diamond-cubic Ge (space group Fd-3m), I on Ge's site, charge +1, no free-carrier scattering, 1e20 defects/cm³ by r²SCAN + T-matrix and Boltzmann transport (remark: this method missed its lab check on dopants that give free carriers; rough, as its electronic state depends on the k-points; sensitive to a small gap between the defect's levels) => mean phonon-defect scattering rate (0.5 THz) 0.22 ns⁻¹, mean phonon-defect scattering rate (1 THz) 5.6 ns⁻¹, mean phonon-defect scattering rate (1.5 THz) 200 ns⁻¹, mean phonon-defect scattering rate (2 THz) 120 ns⁻¹, mean phonon-defect scattering rate (3 THz) 98 ns⁻¹, mean phonon-defect scattering rate (4 THz) 77 ns⁻¹
indium gallium zinc oxide (space group No. 160), Sb on the Ga site (Sb(Ga)), ordered approximant, net defect charge +2 e, 1×10²⁶ defects/m³, e-ph scattering omitted by PBEsol (partly with r²SCAN force constants) + T-matrix and Boltzmann transport (remark: the same calculation in r2SCAN missed its lab check on dopants that give free carriers; the defect's scattering is probably a little low; the real, disordered material conducts heat much less well) => mean phonon-defect scattering rate (1.5 THz) 1.5 ns⁻¹
3C-silicon carbide (space group No. 216), Mg on the C site (Mg(C)), off-site Mg (Mg_i-vacancy-like), q = +1, spin moment 1 μB per defect, n_def = 1×10²⁰ cm⁻³, carrier scattering not included by r²SCAN + T-matrix and Boltzmann transport (remark: this method missed its lab check on dopants that give free carriers; the defect's scattering is probably a little low; leaves out scattering by the defect's spin or reorientation; rough, as its electronic state depends on the k-points) => mean phonon-defect scattering rate (2 THz) 2.7 ns⁻¹, mean phonon-defect scattering rate (3 THz) 220 ns⁻¹, mean phonon-defect scattering rate (4 THz) 85 ns⁻¹, mean phonon-defect scattering rate (6 THz) 270 ns⁻¹, mean phonon-defect scattering rate (8 THz) 210 ns⁻¹, mean phonon-defect scattering rate (12 THz) 190 ns⁻¹
wurtzite ZnO (space group P63mc), Au on Zn's site, charge +1, Au relaxed off the site, no free-carrier scattering, 1e20 defects/cm³ by r²SCAN + T-matrix and Boltzmann transport (remark: this method missed its lab check on dopants that give free carriers; the defect's scattering is probably a little low; sensitive to a small gap between the defect's levels) => mean phonon-defect scattering rate (1.5 THz) 21 ns⁻¹, mean phonon-defect scattering rate (2 THz) 120 ns⁻¹, mean phonon-defect scattering rate (3 THz) 53 ns⁻¹, mean phonon-defect scattering rate (4 THz) 53 ns⁻¹
cubic diamond (carbon), Bi on a lattice site (Bi(C)), neutral charge state, 1 unpaired electron, defect concentration 1 × 10²⁰ cm⁻³ by PBEsol (partly with r²SCAN force constants) + T-matrix and Boltzmann transport (remark: the same calculation in r2SCAN missed its lab check; leaves out scattering by the defect's spin or reorientation; from a small supercell, whose images affect the defect strongly) => mean phonon-defect scattering rate (4 THz) 1900 ns⁻¹, mean phonon-defect scattering rate (6 THz) 54 ns⁻¹, mean phonon-defect scattering rate (8 THz) 46 ns⁻¹, mean phonon-defect scattering rate (12 THz) 78 ns⁻¹, mean phonon-defect scattering rate (16 THz) 130 ns⁻¹, mean phonon-defect scattering rate (24 THz) 130 ns⁻¹
β-silicon nitride (space group No. 176), Hf on the Si site (Hf(Si)), q = -2, defect density 1×10²⁰ cm⁻³, without phonon-carrier scattering by PBEsol (partly with r²SCAN force constants) + T-matrix and Boltzmann transport (remark: the same calculation in r2SCAN missed its lab check on dopants that give free carriers; the defect's scattering is probably a little low; this method makes the pure crystal's conductivity far too high) => mean phonon-defect scattering rate (2 THz) 17 ns⁻¹, mean phonon-defect scattering rate (3 THz) 420 ns⁻¹, mean phonon-defect scattering rate (4 THz) 410 ns⁻¹, mean phonon-defect scattering rate (6 THz) 250 ns⁻¹, mean phonon-defect scattering rate (8 THz) 220 ns⁻¹, mean phonon-defect scattering rate (12 THz) 190 ns⁻¹
c-indium oxide, Mn on the In site (Mn(In)), indium site with C2 site symmetry, charge +2, 2 unpaired electrons, no scattering by free carriers, 1e20 defects per cm³ by HSE06 (partly with r²SCAN force constants) + T-matrix and Boltzmann transport (remark: the same calculation in r2SCAN missed its lab check on dopants that give free carriers; the defect's scattering is probably a little low; leaves out scattering by the defect's spin or reorientation) => mean phonon-defect scattering rate (0.5 THz) 0.067 ns⁻¹, mean phonon-defect scattering rate (1 THz) 1.1 ns⁻¹, mean phonon-defect scattering rate (1.5 THz) 5.8 ns⁻¹, mean phonon-defect scattering rate (2 THz) 23 ns⁻¹, mean phonon-defect scattering rate (3 THz) 130 ns⁻¹, mean phonon-defect scattering rate (4 THz) 110 ns⁻¹
β-gallium oxide (space group No. 12), As in an interstitial position (Asᵢ), q = +5, defect density 1×10²⁰ cm⁻³, without phonon-carrier scattering by HSE06 (partly with r²SCAN force constants) + T-matrix and Boltzmann transport (remark: the same calculation in r2SCAN missed its lab check on dopants that give free carriers; the defect's scattering is probably a little low) => mean phonon-defect scattering rate (1.5 THz) 53 ns⁻¹, mean phonon-defect scattering rate (2 THz) 230 ns⁻¹, mean phonon-defect scattering rate (3 THz) 260 ns⁻¹, mean phonon-defect scattering rate (4 THz) 270 ns⁻¹, mean phonon-defect scattering rate (6 THz) 300 ns⁻¹